Calculated properties

| Formula | Space group | Method | Remark | Mixing enthalpy with respect to Fd-3m CdNi2O4 and Fd-3m ZnNi2O4 [meV per atom] |
|---|---|---|---|---|
| CdNi4O8Zn | No. 216 | WC | doubtful: it includes the strain energy of another functional's geometry | 12.85 |